Computed values

Compound, Symmetry, Case, Theory, Remark, Result
Ir adatom on a free-standing 1T-TiS₂ monolayer containing a single top-layer S vacancy, -, -, RPBE on r2SCAN+rVV10 geometries, not checked against measurements; assumes that the spin changes freely, "out-of-plane diffusion barrier across the sheet from the top side, from the landing site 1.11 eV; through-sheet diffusion barrier from below, starting at the landing site 1.60 eV"
CH₃OH(ads) → CH₃O(ads) + H(ads) on IrAl(110) with mixed Al/Ir termination, -, -, r2SCAN+rVV10//rev-vdW-DF2, not checked against measurements, reaction energy at infinite separation of the adsorbed species -0.80 eV
[Sc(H₂O)₇]³⁺(aq) + C₅H₇O₂⁻(aq) ⇌ [Sc(C₅H₇O₂)(H₂O)₅]²⁺(aq) + 2 H₂O, -, "ligand, in any protonation state: acetylacetonate", ωB97M-V/SMD//B3LYP-D4 with 12 explicit outer waters, this method missed its lab check; the method's mean absolute error on like measurements is 1.8 log units, decadic logarithm of the complexation constant at 25 °C 10.6; standard Gibbs free energy change for the reaction at 25 °C -60.6 kJ mol⁻¹
low-density amorphous InGaZnO₄ (5.53 g/cm³), -, "O atom (neighbours Ga at 1.86 Å (which has 4 O), Zn at 1.95 Å (4 O), In at 2.19 Å (5 O); H at 1.76 Å; 1.76 Å from the defect) with the most spin in its sphere at an O vacancy holding two H (charge +1; as two H on metals; the missing O was bonded to 2 In, 1 Ga and 1 Zn; nearest metals Ga at 1.7 Å, Zn at 2.0 Å, In at 2.6 Å, In at 2.9 Å and Ga at 3.1 Å)", HSE06 on r2SCAN geometries, a learned potential made the glass; the structure isn't a minimum in HSE06; this form is never the stable one in HSE06, s contribution to the local spin moment in the PAW sphere 0.014 electrons; p component of the local spin magnetization in the PAW sphere 0.246 electrons
gas-phase reaction GeF4(thf) → GeF4 + THF, -, thf: tetrahydrofuran, a collision-limit estimate on CCSD(T)//PBE0-D3(BJ), not checked against measurements, log10 of an upper bound on the high-pressure rate constant in s⁻¹ at 200 °C 11.8; log10 of an upper bound on the high-pressure rate constant in s⁻¹ at 300 °C 12.9
the aqueous equilibrium [CoF4(H2O)2]⁻ ⇌ [CoF4(OH)(H2O)]²⁻ + H⁺, -, -, ωB97M-V/C-PCM//B3LYP-D4 with no outer waters and a literature proton hydration energy, the same calculation in ωB97M-V/SMD missed its lab check, −log₁₀ Ka (T = 25 °C) 12.6
amorphous MoO3 with 4.1 OH per nm² (a model of molybdenum's native oxide), -, "reaction MoOCl4 → MoOCl3* + Cl*, 1.46 nm² cell, gas at 10 Pa", transition-state theory on HSE06-D3(BJ)//r2SCAN+rVV10, "r2SCAN+rVV10 missed its lab check on sticking probabilities; from a constrained structure, not a true saddle; one patch of a glass that a learned potential made; the product can fall back, so it assumes a further step that takes 1 s; with estimated vibrations", "log10 of the net rate per site in s⁻¹ at 150 °C, for this reaction in the absence of competing ones -3.6; log10 of the net rate per site in s⁻¹ at 250 °C, for this reaction in the absence of competing ones -5.6; log10 of the net rate per site in s⁻¹ at 350 °C, for this reaction in the absence of competing ones -6.9; log10 of the net rate per site in s⁻¹ at 450 °C, for this reaction in the absence of competing ones -7.8"
hafnia, P2₁/c, "shear along [010] on (101) with the remaining stresses relaxed, baddeleyite cell with a < b < c and β = 100°", r2SCAN, this method missed its lab check, ideal shear strength τ_max (first peak of true stress vs. strain) 12.8 GPa; ratio of ideal shear strength to shear modulus 0.120
gaseous W(CO)4(PH3)⁻, -, "doublet, anion of: tetracarbonyl(phosphine)tungsten", ωB97X-D3(BJ), -, Hirshfeld charge on W -0.11 e; least positive net Hirshfeld charge on one coordinated CO -0.27 e; most positive carbonyl ligand charge (Hirshfeld) -0.21 e; phosphine ligand charge (Hirshfeld) 0.07 e; Hirshfeld spin population ρ_spin(W) 0.38; minimum stockholder (Hirshfeld) spin population summed over C and O of one carbonyl ligand -0.07
shorted MIM structure with VN(001) plates and a (001)-oriented P4mm BaTiO₃ insulator, -, "17 cation planes thick, ending in BaO, rock-salt VN strained to fit the film, abrupt single-domain model, planes counted from the interface that the polarization points away from", r2SCAN+rVV10, not checked against measurements, cation ⟨q_Bader⟩ in cation layer 7 1.56 e; cation ⟨q_Bader⟩ in cation layer 8 2.28 e; cation ⟨q_Bader⟩ in cation layer 9 1.56 e; cation ⟨q_Bader⟩ in cation layer 10 2.28 e; cation ⟨q_Bader⟩ in cation layer 11 1.56 e; cation ⟨q_Bader⟩ in cation layer 12 2.29 e
amorphous In-Ga-Zn oxide (In:Ga:Zn = 1:1:4), -, "Zn atom (bonded to 4 O; 3.08 Å from the defect) at interstitial H (charge -1; as H on metal; nearest metals Zn at 1.7 Å, In at 2.0 Å, Zn at 2.4 Å, Zn at 3.1 Å and Ga at 3.3 Å)", LAK on r2SCAN geometries, such values missed their lab check; a learned potential made the glass; usually not the lowest form at this charge, ⁶⁷Zn quadrupolar coupling constant C_Q -10.8 MHz
C₉₆H₅₄ model of a-C:H at 36 at% H, -, "one He atom, bottleneck site of one cell, centred 1.48 Å from the nearest atom of the original gas-free glass, encircled by 21 C ring atoms, nearest contact helium to hydrogen at 1.77 Å", r2SCAN+rVV10, not checked against measurements; the glass is a bond-switching model, "permeation barrier (highest point on the lowest-barrier path through the glass, relative to the free gas) 0.47 eV; activation energy for diffusion, from the most stable site to the top of the easiest path through the glass 0.52 eV; ZPE correction to the activation energy of permeation 0.05 eV"
W(110) (clean surface), -, "C atom (in C8H8O2Ru; bonded to 2 H and 2 C; one of 2 alike) of reacted tricarbonyl(1,3-cyclohexadiene)ruthenium (split into C8H8O2Ru (on W) and CO (on W)), surface coverage 0.88 nm⁻²", RPBE ΔSCF on r2SCAN+rVV10 geometries, "not checked against measurements; other products may be lower; a charge-transfer final state, so the main line may lie higher", "core-level C 1s binding-energy shift (relative to C bonded to 2 H and 2 C in gaseous Ru(chd)(CO)3, after adding the adsorbate-free surface's work function) -1.27 eV"
Na₂CdSn, P6₃/mmc, after r2SCAN structural relaxation, r2SCAN with spin–orbit coupling + Boltzmann transport with a constant relaxation time, "the same calculation in r2SCAN missed its lab check on Hall coefficients for a constant mean free path; its Fermi surface is small, so slight doping could change this greatly; so anisotropic that a polycrystal's value can lie far from the mean", weak-field ordinary Hall coefficient at 295 K with the magnetic field along the a axis -303 ×10⁻¹⁰ m³/C; ordinary part of the weak-field Hall coefficient at 295 K for H//c (RH < 0 if electron-like) 156 ×10⁻¹⁰ m³/C; direction-averaged initial slope dρ_H/dB of the ordinary Hall resistivity at 295 K (negative if electron-like) -150 ×10⁻¹⁰ m³/C
the reaction H2O* → OH* + H* on Ru(10-15) precovered with 13.3 O per nm², -, 1.35 nm² cell, rev-vdW-DF2, "this method missed its lab check on clean surfaces' barriers; the barrier may be too high, as the path starts above the reactants' lowest state; the layer rearranges into a higher form than its reference, and a lower one may exist; the search may have missed a lower arrangement of the layer", "ETS relative to the gas-phase reactant 1.32 eV; ETS(covered) − ETS(clean), both relative to the gas phase 1.66 eV"
gaseous GeMe3(CH2tBu), -, name: trimethyl(neopentyl)germane, binary-encounter-Bethe (BEB) theory on Hartree-Fock orbitals with an ωB97M-V threshold, not checked against measurements, total electron impact ionisation cross-section at 10 eV 0.0831 Å²; total electron impact ionisation cross-section at 12 eV 0.633 Å²; total electron impact ionisation cross-section at 15 eV 2.60 Å²; total electron impact ionisation cross-section at 20 eV 8.45 Å²; total electron impact ionisation cross-section at 30 eV 17.0 Å²; total electron impact ionisation cross-section at 50 eV 24.0 Å²
ionizing collision of an electron with a free CH₂I₂ molecule producing CHI₂ + H⁺ + 2e, -, -, ωB97M-V//ωB97X-D3(BJ), -, thermochemical threshold Eth(0 K) 17.55 eV
CCHCHCCCH₂CH₂CO* on Ir(211), -, -, RPBE//rev-vdW-DF2, the same calculation in rev-vdW-DF2 missed its lab check, "formation energy relative to CH₄(g), H₂O(g) and H₂(g) 9.45 eV"
an isolated pair of neutral Xe and Ba atoms, -, lowest electronic state found, scalar-relativistic r2SCAN, -, energy of the next electron configuration found above the lowest at 1.3 Å separation 0.10 eV; energy of the next electron configuration found above the lowest at 1.4 Å separation 0.28 eV; energy of the next electron configuration found above the lowest at 1.5 Å separation 0.61 eV; energy of the next electron configuration found above the lowest at 1.6 Å separation 0.66 eV; energy of the next electron configuration found above the lowest at 1.8 Å separation 0.09 eV; energy of the next electron configuration found above the lowest at 2 Å separation 0.39 eV
five-coordinate site of α-AlF₃(01-12), -, "reaction Al(hfac)2* + F* + Hhfac(g) → Al(hfac)3* + HF(g) at a top Al atom (originally bonded to 5 F), in-plane supercell area: 1.92 nm2", RPBE//r2SCAN+rVV10, not checked against measurements; a state may be metastable, reaction energy for uptake of the ligand 1.24 eV
HCOOH adsorbed on Rh(211) precovered with 1.7 hfac per nm², -, "1.78 nm² cell, hfac: hexafluoroacetylacetonate", rev-vdW-DF2, the search may have missed a lower arrangement of the layer, net atoms-in-molecules (AIM) charge of the adsorbate 0.07 e; work-function difference between the surface with and without the adsorbate -0.30 eV; maximum harmonic vibrational wavenumber of the adsorbate 3022 cm⁻¹
amorphous In-Ga-Zn oxide (In:Ga:Zn = 2:1:1), -, "O atom (bonded to 2 In and 2 Ga; 2.81 Å from the defect) at an O vacancy holding one H (charge +1; as H on metal; the missing O was bonded to 2 Ga and 1 Zn; nearest metals Ga at 1.8 Å, Zn at 1.9 Å, Ga at 2.6 Å, Ga at 2.7 Å and Ga at 3.7 Å)", r2SCAN, "not checked against measurements; a learned potential made the glass; without the cell's charged background, about 0.2 eV higher per unit of positive charge; with the core hole its sign may differ", "initial-state ΔBE(O 1s) vs. the O mean in the defect-free film 0.94 eV; O 1s binding energy shift in the initial-state approximation, relative to the same atom without the defect 0.05 eV"
amorphous In-Ga-Zn-O (In:Ga:Zn = 3:1:2), -, "O atom (bonded to 1 In and 2 Zn; 3.24 Å from the defect) at interstitial H (charge -1; as H on metal; nearest metals Zn at 1.8 Å, In at 1.9 Å, In at 2.8 Å, Zn at 3.1 Å and Ga at 3.3 Å)", r2SCAN, such values missed their lab check; a learned potential made the glass; usually not the lowest form at this charge, electric quadrupole coupling constant C_Q of the O-17 nucleus 4.08 MHz; EFG asymmetry parameter η 0.86
B-doped antipolar orthorhombic Pbca Hf₀.₅Zr₀.₅O₂ with 6.25% B on the cation sites and 1.56% charge-compensating O vacancies on the O sites, -, "fully relaxed, single Hf₁₅Zr₁₅B₂O₆₃ SQS", HSE06 on r2SCAN+rVV10 geometries, not checked against measurements, relative energy (polar Pca2_1 phase = 0) -0.1 meV per formula unit